Calculated properties

crystal & system & theory & remark & result \\
\hline
acac adsorbed on Al/Cu-terminated η2-CuAl(001) (axes b < c < a) & acac: acetylacetonate & rev-vdW-DF2 & this method missed its lab check & formation energy taking CH$_{4}$(g), H$_{2}$O(g) and H$_{2}$(g) as reference states 2.93 eV \\
NH$_{2}$ adsorbed on the Ru(10$\bar{1}$5) surface with 1.8 preadsorbed acetylacetonate ligands per nm² & 1.69 nm² cell, acac: acetylacetonate & optB88-vdW//rev-vdW-DF2 & the same calculation in rev-vdW-DF2 missed its lab check on clean surfaces & reaction energy of formation from gaseous NH$_{3}$ and gaseous H$_{2}$ -1.28 eV \\
CH$_{3}$CHOH adsorbed on Rh(111) with a precoverage of 3.0 PF$_{3}$ nm⁻² & 1.01 nm² cell & r²SCAN+rVV10//rev-vdW-DF2 & the same calculation in rev-vdW-DF2 missed its lab check on clean surfaces; the slab's lower magnetic state isn't used & formation energy taking CH$_{4}$(g), H$_{2}$O(g) and H$_{2}$(g) as reference states 1.14 eV; change in adsorption energy relative to the clean surface (positive = weaker binding) -0.16 eV \\
CFO adsorbed on the Ir (100) facet & - & optB88-vdW//rev-vdW-DF2 & the same calculation in rev-vdW-DF2 missed its lab check & ΔE$_{f}$ [H$_{2}$O(g)/CH$_{4}$(g)/HF(g)/H$_{2}$(g) reference] 1.17 eV \\